Computed values

We ran r²SCAN+rVV10 on the band of the bend of OH bonded to two Al and Hf (the higher in wavenumber of 2 such; 2 modes per cell) at the reacting site after the step O-H* + HfBr4 → O-HfBr3* + HBr on hydroxylated α-Al2O3(0001) (15.3 bridging OH/nm²) (slab model with a cell area of 1.4 nm²) (remark: not checked against measurements; the product may have lower forms) and found that its I_IR per cell (E ⊥ surface) is 130 km/mol.
We ran r²SCAN+rVV10 on the band of the rock of CH3 bonded to Si (mixed with the antisymmetric Si-C stretch of CH3 bonded to Si; the 2nd highest in wavenumber of 3 such; one mode per cell) at the reacting site after the step SiMe3Cl → SiMe3* + Cl* on bare Si(100), with buckled dimers (p(2×2)) (1.2 nm² cell) (remark: not checked against measurements; the product may have lower forms) and found that its I_IR per cell (E ⊥ surface) is 0.9 km/mol.
When the band of the rock of CH2 bonded to C and N (mixed with the rock of CH3 bonded to C; the lower in wavenumber of 2 such; 2 modes per cell) at the reacting site before the step O-SiH2(NEt2)* + H2O → O-SiH2(OH)* + HNEt2 (earlier: SiH2(NEt2)2 binds at O-H and loses NEt2 as HNEt2) on a-InGaZnO4 terminated by OH at an areal density of 6.9 nm⁻² (slab model with a cell area of 1.2 nm²) is calculated with PBEsol (remark: not checked against measurements; one small patch, and a learned potential made the glass), the I_IR per cell (E ⊥ surface) is 3.9 km/mol.
When the band of the scissor of NH2 bonded to Si (2 modes per cell) at the reacting site after the step N-H* + RuCp2 → N-Ru(C5H5)* + CpH on β-Si3N4(0001) with surface densities of 6.0 nm⁻² for NH2 and 6.0 nm⁻² for NH (slab model with a cell area of 1.5 nm²) is calculated with r²SCAN+rVV10 (remark: not checked against measurements; the product may have lower forms), the I_IR per cell (E ⊥ surface) is 12 km/mol.